Simulation summary

NaLiTe (Pnma), (010) surface, 9.1 Å film by GAM -> specific surface energy 0.3 J m⁻²
AlCu₂(10-10) (P-3m1, #164), 10.7 Å thick by r2SCAN -> near-Fermi-level density of states (DOS, window half-width ≈ 0.2 eV) 0.319 states/eV per atom
Al₂GaIn₃P₆ (Cm, #8), Vac_P⁰ (site 5 of 6), 36-atom simulation cell by HSE06 -> computed widest gap in the density of states around E_F 1.212 eV, computed occupied-unoccupied gap 0.000 eV
MoAs₂(010) (Cmc2₁, #36), 11.7 Å thick by r²SCAN+SOC -> work function Φ 4.8 eV
Al₄NiPtCo₂ (R-3m, #166), Al_Pt⁰, 32-atom simulation cell by TM -> near-Fermi-level density of states (DOS, window half-width ≈ 0.4 eV) 0.380 states/eV per atom, spin polarization P close to the Fermi level -10.14 %, largest atomic spin magnetic moment 1.021 μ_B
NiZrGe(001) (Pnma, #62), 10.9 Å thick by HSE06 -> work function Φ 3.3 eV
Ni₈Ru (I4/mmm, #139) by r2SCAN -> computed bandgap 0.0 eV
Bi₂LaBa₇Se₄ (P1, #1), two widely spaced dopants by HSE06 (remark: doubtful: it includes the strain energy of another functional's geometry) -> E(pair) − E(isolated defects) -0.110 eV
AgAuSr(110) (Pnma, #62), 7.9 Å thick by SG4 (remark: doubtful: it includes the strain energy of another functional's geometry) -> specific surface energy 0.9 J m⁻²
IrSrSi(100) (P4/nmm, #129), 6.1 Å thick by PBEsol -> near-Fermi-level density of states (DOS, window half-width ≈ 0.2 eV) 0.495 states/eV per atom
Ni₆PdCo₂(001) (C2/m, #12), 21.3 Å thick by PBEsol -> computed bandgap 0.0 eV
Pb₆S₅Te(110) (P2/m, #10), 11.0 Å thick by PBEsol -> computed min. direct gap 0.759 eV
Ti₄CP₂N (P-3m1, #164) by r2SCAN -> lattice parameter along the a axis 3.174 Å, lattice constant c 11.34 Å
CdIn4P4Se (R3m), (11-20) surface, 6.3 Å film by r2SCAN -> electron affinity 4.4 eV
FeWV₂ (Fm-3m, #225), Ti_V, on 1 of 16 sublattice sites by r²SCAN-L (remark: doubtful: it includes the strain energy of another functional's geometry) -> substitutional energy -0.1 eV
TaZr₂Hf₂Se₁₀ (P-3m1, #164), Hfᵢ⁰, 45-atom supercell, elemental reference states by PET-OMAD-S (machine-learned potential) (remark: doubtful: it includes the strain energy of another functional's geometry) -> formation energy E_f -1.1 eV